DFT results

When the gas-phase dissociation HfF2(NMe2)2 → HfF2(NMe2) + NMe2 is calculated with B2GP-PLYP-D3(BJ)//ωB97X-D3(BJ) (remark: not checked against measurements), the bond dissociation energy at 0 K is 4.10 eV.

When an O atom (bonded to 2 Al at 1.73 to 1.84 Å and 1 Mg at 1.93 Å; bonded to the added Mg; 3.8 Å into the amorphous Al2O3 from the electrode's outer plane) at Mg on Al's site (2.5 Å into the amorphous Al2O3 from the electrode's outer plane) in a stack of Mo(110)/a-Al2O3/Mo(110) stack with 6.2 extra O atoms per nm² is calculated with PBEsol ΔSCF on r²SCAN geometries (remark: atoms' shifts narrowly missed their lab check; one small model of the interface; the stack has a lower, rebuilt form), the core-level O 1s binding-energy shift (relative to the same atom without the defect) is -0.87 eV, the initial-state part of the O 1s shift (relative to the same atom without the defect) is -0.87 eV and the final-state (screening) part of the O 1s shift (relative to the same atom without the defect) is 0.00 eV.

When the gas-phase dissociation AlH(NMe2)2 → Al(NMe2)2 + H is calculated with ωB97M-V//ωB97X-D3(BJ) (remark: not checked against measurements), the bond dissociation energy at 0 K is 3.81 eV.

When ethanol adsorbed on a-Ta2O5 slab with 4.7 surface OH per nm² (1.27 nm² cell, gas at 10 Pa) is calculated with transition-state theory on rev-vdW-DF2//r²SCAN+rVV10 (remark: not checked against measurements; one patch of a glass that a learned potential made; the slab has a lower form), the log10 of the equilibrium fractional coverage by the intact molecule, ignoring reactions (250 °C) is -3.6.

When monoclinic (P21/c) Hf0.5Zr0.5O2 with Si on 9.38% of the cation sites (stress-free, one quasi-random Zr15Hf14Si3O64 cell) is calculated with r²SCAN+rVV10 (remark: the monoclinic phase is strongly distorted), the mean Bader charge of Si is 3.30 e, the mean Bader charge of Hf is 2.73 e, the mean Bader charge of Zr is 2.68 e and the mean Bader charge of O is -1.38 e.

When lanthanum interstitial in amorphous Al2SiO5 (charge +1, Fermi level at mid-gap, mean over cells' lowest sites) is calculated with HSE06 on r²SCAN geometries (remark: not checked against measurements; a learned potential made the glass), the solution energy (against a free La atom) is -5.93 eV.

We ran transition-state theory on rev-vdW-DF2 on isolated F_ad on θ-TaN(0001) (clean, Ta termination) (remark: the same calculation in r2SCAN+rVV10 missed its lab check on barriers) and found that its rate per path of hopping in the easiest direction (25 °C) is 180000 s⁻¹, its rate per path of hopping in the easiest direction (100 °C) is 5.9e+06 s⁻¹, its rate per path of hopping in the easiest direction (250 °C) is 3.1e+08 s⁻¹ and its rate per path of hopping in the easiest direction (400 °C) is 2.8e+09 s⁻¹.

When the reaction Ru(chd)(CO)3* → Ru(chd)(CO)2* + CO* on Al-terminated RuAl(100) (chd: 1,3-cyclohexadiene) is calculated with harmonic transition-state theory on RPBE//rev-vdW-DF2 (remark: DFT didn't follow the whole path), the log10 of the backward rate constant in s⁻¹ (300 °C, per site at unit coverages) is -7.5 and the log10 of the reaction probability per collision from the gas (300 °C) is -15.6.

When the reaction Ru(chd)(CO)3 → C9H7O3Ru* + H* (by C-H scission; Ru(chd)(CO)3 = tricarbonyl(1,3-cyclohexadiene)ruthenium) on bare Ru(0001) (1.01 nm² cell) is calculated with optB88-vdW//r²SCAN+rVV10 (remark: r2SCAN+rVV10 missed its lab check on barriers; a lower path may exist), the activation barrier (from the adsorbed state) is 1.15 eV and the transition-state energy (relative to the separated reactants) is -2.14 eV.

When polar orthorhombic HfO2 (space group Pca2₁) ((111) film at -3% biaxial strain, uniform polarization reversal with oxygen crossing the cation planes, through Pbcm) is calculated with HSE06 on r²SCAN+rVV10 geometries (remark: not checked against measurements), the switching barrier is 164.3 meV per formula unit.

We ran transition-state theory on optB88-vdW//r²SCAN+rVV10 on (cyclopentadienyl)tris(dimethylamido)hafnium adsorbed on a full inhibitor layer of trimethoxy(propyl)silane (bound by Si(nPr)(OMe)3 + H* → SiC5H13O2* + CH4O; 2.8 per nm²) on a-SiO2 slab with 4.1 surface OH per nm² (1.45 nm² cell) (remark: not checked against measurements; one patch of a glass that a learned potential made; the slab has a lower form; with estimated vibrations) and found that its log10 of the rate constant of molecular desorption in s⁻¹ (150 °C) is 9.0, its log10 of the rate constant of molecular desorption in s⁻¹ (250 °C) is 11.0 and its log10 of the rate constant of molecular desorption in s⁻¹ (350 °C) is 12.3.

We ran rev-vdW-DF2//r²SCAN+rVV10 on the reaction H* + H* → H2(g) (recombinative desorption) at an atom of a step's edge and the lower terrace's nearest (C-H and Si-H) on 4H-SiC(0001) with bilayer steps and an adsorbed H layer (2.62 nm² cell) (remark: not checked against measurements) and found that its reaction energy (to the separated products) is 3.59 eV, its reaction energy (to the adsorbed products, before desorption) is 3.53 eV and its desorption energy of the gaseous product is 0.06 eV.

We ran r²SCAN+rVV10 on SiMe3(NHSiMe3) adsorbed on bare Cu(111) (coverage 0.67 per nm², intact) and found that its shortest bond from adsorbate H to surface Cu is 2.30 Å.

When the metal atom (of those within 4 Å) whose 1s level changes most at an O vacancy (charge +2) in amorphous 1:2:1 indium-gallium-zinc oxide is calculated with LAK ΔSCF on r²SCAN geometries (remark: not checked against measurements; a learned potential made the glass; some sites include a lasting rearrangement of the glass), the scatter (1σ) of the core-level Ga 2p binding-energy shift (over 7 sites where that is Ga) is 0.33 eV, the scatter (1σ) of the core-level In 3d binding-energy shift (over 4 sites where that is In) is 0.43 eV and the scatter (1σ) of the core-level Zn 2p binding-energy shift (over 5 sites where that is Zn) is 0.47 eV.

When a capacitor at V = 0 (film: wurtzite Al0.67Sc0.33N (0001), both electrodes: TiN (111) with Ti termination) (16 cation planes thick, ordered alloy with zigzag chains of the rarer cation, rock-salt TiN strained to fit the film, abrupt single-domain model, at the interface that the polarization points away from) is calculated with r²SCAN+rVV10 (remark: not checked against measurements; the electrode is strained by up to 5.6%), the distance from the film's outermost cations to the electrode's first plane is 2.46 Å, the buckling of the electrode's first plane is 0.09 Å, the Bader charge of the nearer half of the electrode is 5.86 e/nm², the mean Bader charge of the film's outermost N is -2.18 e and the greatest height of the film's N beyond its outermost cations is 0.85 Å.

We ran r²SCAN+rVV10 on a vacuum-separated ZrO2 (210) slab containing 3 cation planes and constructed from the antipolar orthorhombic structure (space group Pbca) (indexed on a 10.1 × 5.3 × 5.1 Å cell, bare) (remark: not checked against measurements; it may have no barrier to the lower form; only metastable) and found that its surface stress along the cell's 5.08 Å edge (positive if tensile) is -1.55 N/m, its surface stress perpendicular to the cell's 5.08 Å edge (positive if tensile) is 2.87 N/m and its magnitude of the shear surface stress along the cell's 5.08 Å edge is 0.08 N/m.